Computed values

- Na1 Te6 Tl3 U2 (C2/m): r2SCAN+rVV10 bandgap calculated with spin–orbit coupling (SOC) 0.00 eV
- Ag2 Au1 Ga1 Y4 (R-3m): r2SCAN average interband ε₂ between 800 and 2500 nm 25
- MgAuZn2 (I-4m2): r2SCAN ε″ (interband, 3 eV) 7.0, ε″ (interband, 5 eV) 2.5
- Pt2Cu5Ga (Pbam): r2SCAN average Bader charge of Pt -0.80 e, average Bader charge of Cu 0.19 e, average Bader charge of Ga 0.67 e
- C12H19Ga (P-1): r2SCAN+rVV10 shifted to the HSE06 gap refractive index in the long-wavelength limit 1.72, electronic dielectric constant 2.94, real refractive index (589 nm) 1.75, Δn(λ → ∞) 0.178, 589 nm birefringence 0.203, V-number 28
- CdNi2TeO6 (R3): HSE06 calculated direct band gap 3.01 eV, bandgap calculated with spin–orbit coupling (SOC) 2.88 eV
- Ge2 Ru2 Sm3 (Pbcm): r2SCAN elastic constant C44 50.8 GPa, elastic constant C55 56.0 GPa, elastic constant C66 37.0 GPa
- Ca1 S4 Si1 Sr1 (P21/m): r2SCAN E_hull 11 meV atom⁻¹, cohesion energy 4.69 eV atom⁻¹, mass density 2.86 g/cm³
- ordered ZrI1.5Cl1.5 (Amm2): r2SCAN+rVV10 splitting of the top two valence bands 2.41 eV
- Ce2MnN3 (Immm): r2SCAN (remark: metallic, and in good metals electrons carry most of the heat) ratio of bulk modulus to shear modulus 1.52, longitudinal elastic wave velocity (vl) 6.27 km s⁻¹, transverse wave speed cT 3.71 km s⁻¹, mean sound speed 4.11 km s⁻¹, Debye temperature (ΘD) 511 K, minimum lattice thermal conductivity 1.3 W/mK
- C2H6CdO6 (P21/c): r2SCAN+rVV10 hole effective mass along the c axis 1.5 m₀, hole eff. mass (b direction) 3.3 m₀
- Bi1 Pd5 Se1 (P4/mmm): r2SCAN elastic constant C11 166 GPa, elastic constant C12 113 GPa, elastic constant C13 117 GPa, elastic constant C33 170 GPa, elastic constant C44 31.1 GPa, elastic constant C66 11.8 GPa